DFT results

formula & space group & case & functional & result \\
\hline
Al3AsSb2 & P3m1 & at 2 GPa & r2SCAN meta-GGA & lowest zone-center optical phonon frequency (negative if imaginary) 48.28 cm^-1; mean κ$_{lat}$ (T = 300 K) 38.78 W m-1 K-1; κ$_L$ perpendicular to c at 300 K 41.13 W m-1 K-1; lattice thermal conductivity κ$_L$ along c at 300 K 34.09 W m-1 K-1; mean κ$_{lat}$ of the monoisotopic crystal at T = 300 K 39.61 W m-1 K-1 \\
tetragonal Fr$_5$CuO$_2$Te & #123 & -3% (110) biaxial strain & GGA-PBEsol & lowest zone-center optical phonon frequency (negative if imaginary) 23.73 cm^-1 \\
orthorhombic CaNb$_2$O$_5$ & #59 & - & PET-OMat-S (machine-learned potential) & lowest zone-center optical phonon frequency (negative if imaginary) -72.26 cm^-1 \\
scheelite-type barium tungstate & #88 & - & r2SCAN meta-GGA & lowest zone-center optical phonon frequency (negative if imaginary) 62.18 cm^-1 \\